DFT results

Task: estimate the r2SCAN+D3(BJ) result for a nanosheet of InSbS₃ (C2/m) (1L).
Answer: energy of formation -0.49 eV per atom

Task: estimate the LDA result for Cu₂Au₆In (Immm) (remark: doubtful: it includes the strain energy of another functional's geometry).
Answer: energy of formation -0.03 eV per atom